Simulation summary

(100) tetragonal As2CaCoFe surface (space group I-4m2, No. 119), slab thickness = 3.9 Å; DFT-PBE (remark: doubtful); mean NN distance 2.405 Å; slab thickness d between the centres of the outermost atoms 3.128 Å; minimum nearest-neighbour distance 2.293 Å
(100) orthorhombic Al3As2Ga2P3 surface (space group Imm2, No. 44), slab thickness = 4.0 Å; DFT-PBE; mean NN distance 2.333 Å; slab thickness d between the centres of the outermost atoms 2.782 Å; minimum nearest-neighbour distance 2.301 Å
hexagonal WN2 (tungsten dinitride) (space group P-6m2, No. 187), (11-20) face, slab thickness = 5.8 Å; DFT (r2SCAN); mean NN distance 1.583 Å; slab thickness d between the centres of the outermost atoms 4.311 Å; minimum nearest-neighbour distance 1.340 Å
(100) orthorhombic Ga2SSe surface (space group Pmn21, No. 31), slab thickness = 5.6 Å; DFT-PBEsol; mean NN distance 2.332 Å; slab thickness d between the centres of the outermost atoms 4.163 Å; minimum nearest-neighbour distance 2.215 Å
hexagonal BiTeCl (bismuth tellurochloride) (space group P63mc, No. 186), 2D slab, 3L; PBE+D3(BJ); mean NN distance 2.967 Å; separation of the outermost nuclei along the surface normal 15.94 Å; average interlayer spacing 6.270 Å
(110) fcc cobalt surface, slab thickness = 9.8 Å; DFT-PBEsol; mean NN distance 2.370 Å; slab thickness d between the centres of the outermost atoms 8.337 Å; minimum nearest-neighbour distance 2.332 Å
(100) tetragonal SeTa2 surface (space group P4/nmm, No. 129), slab thickness = 8.4 Å; DFT-PBE; mean NN distance 2.682 Å; slab thickness d between the centres of the outermost atoms 7.101 Å; minimum nearest-neighbour distance 2.610 Å
(100) ferroelectric orthorhombic hafnium oxide surface, slab thickness = 5.2 Å; DFT-PBEsol; mean NN distance 1.987 Å; slab thickness d between the centres of the outermost atoms 4.477 Å; minimum nearest-neighbour distance 1.981 Å
In4S3Te, 2D slab; DFT-PBE; mean NN distance 2.592 Å; separation of the outermost nuclei along the surface normal 3.533 Å; cell parameter a 5.922 Å; lattice parameter b 8.083 Å; average nearest-neighbor distance around S (CN = 3) 2.571 Å; average nearest-neighbor distance around Te (CN = 3) 2.877 Å
(010) monoclinic Ir3Rh surface (space group C2/m, No. 12), slab thickness = 6.8 Å; DFT-PBEsol; mean NN distance 2.580 Å; slab thickness d between the centres of the outermost atoms 5.184 Å; minimum nearest-neighbour distance 2.561 Å
wolframite InTaO4 (space group P2/c), (001) surface, 5.2 Å film; DFT (r2SCAN); mean NN distance 1.910 Å; slab thickness d between the centres of the outermost atoms 4.286 Å; minimum nearest-neighbour distance 1.818 Å
Pd2Si2Th, slab cut parallel to the (100) plane, thickness of about 10 Å, with substitution of the outermost Pd by Fe; DFT-PBEsol; mean NN distance 2.442 Å; separation of the outermost nuclei along the surface normal 8.739 Å; distance from a substituted site to the nearest host atom in the film 2.211 Å